First-principles data

Y2MgH2 (I4/mmm) was studied in phonons alone in r²SCAN, at 300 K, where its electron MFP at room temperature from r²SCAN equals 8.2 nm. Within DFT (PBEsol), LiAgAl2 (P4/mmm) is found to have a logarithmically averaged phonon energy ħω_log of 19.1 meV, a London magnetic penetration depth of the defect-free crystal of 29 nm, a superconducting coherence length in the clean limit of 6300 nm and a λ_ep⟨(ħω)²⟩ of 247 meV². Experiment gives MgF2 (P42/mnm) a cohesive energy of 4.91 eV per atom (heats of formation). Experiment gives MgF2 (tetragonal, P42/mnm) a density of 3.177 g/cm³ (single crystal, 298 K). MgF2 (P-31m) was studied in r2SCAN meta-GGA, where its ρ_calc equals 3.23 g/cm^3, its energy relative to the most stable decomposition products equals 40 meV atom⁻¹ and its cohesion energy equals 4.95 eV/atom. MnP-type RhSb was studied in r2SCAN meta-GGA, where its r2SCAN square-wire resistivity ρ (w = 8 nm, T = 300 K) equals 46.0 μΩ cm. Pt5AlP (P4/mmm) was studied in DFT (PBEsol), where its square-wire resistivity ρ (w = 8 nm, T = 300 K) equals 46.7 μΩ cm. Within HSE06 hybrid DFT, ScBr2F (Immm) is found to have a calculated bandgap energy of 3.9 eV. Within r2SCAN meta-GGA, TlCuMnSe2 (I-4m2) (remark: or more) is found to have an effective hole mass m_h* along the direction of largest mass of 50 mₑ. Within r2SCAN meta-GGA, CaBe2N2 (I4/mcm) is found to have an electronic contribution to the dielectric constant of 4.77, a wavenumber of the softest optical phonon of 146 cm^-1, a maximum phonon frequency ω_max at Γ (with NAC) of 1152 cm^-1 and a 1/ε_∞ − 1/ε_0 of 0.138.